First-principles data

In2AlGaSbAs3 in Cm was studied in r2SCAN+SOC, where its alloy formation enthalpy from the Cm parent compounds In₂Al₂SbAs₃ and In₂Ga₂SbAs₃ equals 10.54 meV/atom.